Calculated properties

MACE-MPA-0 (machine-learned potential) run on Hf4Ag3AuCu16 (P-43m) finished: volume per atom = 14.1 Å^3/atom
r²SCAN run on Si3CSn2 (Cm) finished: shortest nearest-neighbor distance = 1.889 Å